First-principles data

Within the RPA on formation and cohesion (on r²SCAN's orbitals), YPd4Au3 (Pmma, orthorhombic) is found to have a cohesive energy by the RPA of 4.06 eV per atom and a formation energy by the RPA of -0.51 eV per atom. Within r²SCAN, Ti5Si4 (Pnma) is found to have a bulk modulus of 150 GPa. Within r²SCAN, Zr3RhO (Cmcm, orthorhombic) is found to have a shear modulus of 75.3 GPa and a Young's modulus of 196 GPa. Within a learned potential, Reuss's bound at 300 K, on a structure that the potential relaxed and DFT didn't, MgSnO3 (R3c) is found to have a Reuss bulk modulus at 300 K by a learned potential of 178.6 GPa. Within AFQMC on cohesion (against r²SCAN+rVV10), beta-GaO(OH) (Pmn21) is found to have a correction by AFQMC to the cohesive energy of -0.09 eV per atom. hexagonal perovskite caesium magnesium chloride was studied in an optimally tuned hybrid (PBE-based), where its tuned share of exact exchange at short range equals 47.0 % and its spread of the Wannier function that it's tuned on equals 1.69 Å². Within r²SCAN, the (20-21) face of Sc6Te2Se (P-62m, hexagonal) is found to have a surface energy of 1.1 J/m2. The (112) face of Sc3Au5 (P4/mmm, tetragonal) was studied in r²SCAN, where its work function equals 3.6 eV.